According to DFT-r2SCAN, the neutral Nb vacancy (VNb) in tetragonal Co2IrNb (space group #123) (32-atom simulation cell) has an average outward movement of the atoms coordinating the defect site of -0.051 Å and a maximum host-atom displacement of 0.110 Å.

According to HISS, the (1 0 0) surface plane of tetragonal SnPbSe2 (space group #129) (t_film = 6.5 Å) (remark: doubtful: it includes the strain energy of another functional's geometry) has a specific surface energy of 0.4 J/m^2.

According to DFT (LDA), P substituting for Se in Pb2SeTe (space group R3m) (1 in 7) (remark: doubtful: it includes the strain energy of another functional's geometry) has a ΔE_sub of 1.8 eV.

According to r2SCAN+SOC, the (1 0 0) surface plane of tetragonal Cu4Pt5 (space group #139) (t_film = 4.0 Å) has an electron work function of 4.9 eV.